[GGA-PBEsol] TiV3Al2C2 in P3m1: calculated energy gap = 0.00 eV
[HSE06@PBE] CdTeMoO6 in No. 113: calculated energy gap = 4.52 eV; vs observed: band gap 3.59 eV (tetragonal)